Computed values

[binary-encounter-Bethe (BEB) theory on Hartree-Fock orbitals with an ωB97M-V threshold] gaseous MoF5(NHtBu), name: (tert-butylamido)pentafluoromolybdenum (remark: not checked against measurements; Hartree-Fock's electronic state may differ from DFT's): σ_max (total electron-impact ionization) = 18.9 Å², electron impact energy at maximum σ_ion = 100 eV
[binary-encounter-Bethe (BEB) theory on Hartree-Fock orbitals with an ωB97M-V threshold] gaseous BMe2(OtBu), name: (tert-butoxy)dimethylborane (remark: not checked against measurements): σ_max (total electron-impact ionization) = 19.2 Å², electron impact energy at maximum σ_ion = 78 eV